Calculated properties

Q: What does ωB97M-V//ωB97X-D3(BJ) give for gaseous Ni(CO)2(NH3) (name: amminedicarbonylnickel)?
A: The energy of the optimised cation relative to the vertically ionised molecule is -0.62 eV.

Q: What does ωB97M-V//ωB97X-D3(BJ) give for gaseous BMe(OH)2 (name: dihydroxy(methyl)borane)?
A: The energy of the optimised cation relative to the vertically ionised molecule is -1.19 eV.